TlAlPAs in Cm by r²SCAN → mean Tl-site bond distance (CN = 4) 2.643 Å
TlSbSe in Cm by r2SCAN+rVV10 → mean Tl-site bond distance (CN = 4) 3.185 Å